DFT results

GeSb2Se2Te2 [R-3m], (10-11) surface, 3.5 Å film by DFT-r2SCAN => mean NN distance 2.765 Å, vertical distance between the film's topmost and bottommost nuclei 3.664 Å, minimum interatomic distance 2.702 Å
SrMgNiGa [R3m], (11-20) surface, 8.5 Å film by DFT-r2SCAN => mean NN distance 2.602 Å, vertical distance between the film's topmost and bottommost nuclei 6.779 Å, minimum interatomic distance 2.341 Å
RhAl3 [P63/mmc], (0001) surface, 7.7 Å film by DFT-r2SCAN => mean NN distance 2.499 Å, vertical distance between the film's topmost and bottommost nuclei 6.310 Å, minimum interatomic distance 2.465 Å
Sc3S2 [R-3c], (0001) surface, 8.8 Å film by DFT-r2SCAN => mean NN distance 2.501 Å, vertical distance between the film's topmost and bottommost nuclei 8.721 Å, minimum interatomic distance 2.491 Å
Ag5Te2Se [C2/c], (110) surface, 8.7 Å film by DFT-r2SCAN => mean NN distance 2.637 Å, vertical distance between the film's topmost and bottommost nuclei 7.486 Å, minimum interatomic distance 2.546 Å
PdLa$_2$Ca(100) surface [Pnma], film thickness 11.1 Å by DFT-r2SCAN => mean NN distance 2.948 Å, vertical distance between the film's topmost and bottommost nuclei 10.81 Å, minimum interatomic distance 2.866 Å
BiAsSe(110) surface [Pnma], film thickness 8.7 Å by DFT-r2SCAN => mean NN distance 2.618 Å, vertical distance between the film's topmost and bottommost nuclei 8.473 Å, minimum interatomic distance 2.404 Å
Fe$_4$MoV$_5$(110) surface [P4/mmm], film thickness 8.2 Å by DFT-r2SCAN (remark: doubtful) => mean NN distance 2.503 Å, vertical distance between the film's topmost and bottommost nuclei 6.583 Å, minimum interatomic distance 2.464 Å
ScSiSe3 [R-3], sheet, 1 layer by r2SCAN+D3(BJ) => mean NN distance 2.367 Å, geometric thickness (center to center of the outermost atoms) 3.435 Å, a 6.485 Å
Cu$_4$Ag$_5$(010) surface [Fmm2], film thickness 5.9 Å by DFT-r2SCAN => mean NN distance 2.572 Å, vertical distance between the film's topmost and bottommost nuclei 4.000 Å, minimum interatomic distance 2.445 Å
Sn$_2$AlPd$_6$(10$\bar{1}$0) surface [P$\bar{6}$2m], film thickness 18.2 Å by DFT-r2SCAN => mean NN distance 2.571 Å, vertical distance between the film's topmost and bottommost nuclei 16.41 Å, minimum interatomic distance 2.462 Å
AgInS2 [Pmn21], (100) surface, 6.2 Å film by DFT-r2SCAN => mean NN distance 2.421 Å, vertical distance between the film's topmost and bottommost nuclei 4.793 Å, minimum interatomic distance 2.352 Å
TiHfN(11$\bar{2}$0) surface [P3m1], film thickness 6.2 Å by DFT-r2SCAN => mean NN distance 2.035 Å, vertical distance between the film's topmost and bottommost nuclei 4.707 Å, minimum interatomic distance 1.933 Å
CoPTe(010) surface [P2$_1$/c], film thickness 11.5 Å by DFT-r2SCAN => mean NN distance 2.283 Å, vertical distance between the film's topmost and bottommost nuclei 10.52 Å, minimum interatomic distance 2.096 Å
YRhIn [P-62m], (10-10) surface, 6.4 Å film by DFT-r2SCAN => mean NN distance 2.767 Å, vertical distance between the film's topmost and bottommost nuclei 4.893 Å, minimum interatomic distance 2.696 Å
Ta8Nb5 [P-1], (100) surface, 5.2 Å film by DFT-r2SCAN => mean NN distance 2.679 Å, vertical distance between the film's topmost and bottommost nuclei 4.348 Å, minimum interatomic distance 2.591 Å
BiCsSTe(11$\bar{2}$0) surface [R3m], film thickness 13.0 Å by DFT-HSE06 => mean NN distance 2.879 Å, vertical distance between the film's topmost and bottommost nuclei 12.44 Å, minimum interatomic distance 2.532 Å
KLi2As [Pmmn], (010) surface, 9.9 Å film by DFT-HSE06 => mean NN distance 2.736 Å, vertical distance between the film's topmost and bottommost nuclei 9.136 Å, minimum interatomic distance 2.516 Å
InPO4 [I-4], (100) surface, 7.8 Å film by DFT-PBEsol => mean NN distance 1.630 Å, vertical distance between the film's topmost and bottommost nuclei 5.588 Å, minimum interatomic distance 1.532 Å
InSc$_2$N, film, in (10$\bar{1}$0) orientation,, ≈14-Å-thick layer with the outermost In substituted by Tl, indices in the ordered crystal's lattice basis by DFT-PBEsol => mean NN distance 2.405 Å, geometric thickness (center to center of the outermost atoms) 13.28 Å, shortest interatomic distance between a substituted site and the remainder of the film 3.238 Å
ScNiC2, (100) film, about 8 Å thick, with Co for the outermost Ni by DFT-PBEsol => mean NN distance 1.736 Å, geometric thickness (center to center of the outermost atoms) 6.674 Å, shortest interatomic distance between a substituted site and the remainder of the film 1.958 Å
ZrIn3, (100) film, about 11 Å thick, with Al for the outermost In by DFT-PBEsol => mean NN distance 2.881 Å, geometric thickness (center to center of the outermost atoms) 8.170 Å, shortest interatomic distance between a substituted site and the remainder of the film 2.821 Å
BaPdZn2 [R3m], (11-20) surface, 6.6 Å film by DFT-r2SCAN => mean NN distance 2.694 Å, vertical distance between the film's topmost and bottommost nuclei 5.085 Å, minimum interatomic distance 2.485 Å
SnInY$_4$C$_2$(11$\bar{2}$0) surface [P$\bar{6}$m2], film thickness 5.4 Å by DFT-r2SCAN => mean NN distance 2.506 Å, vertical distance between the film's topmost and bottommost nuclei 3.457 Å, minimum interatomic distance 2.289 Å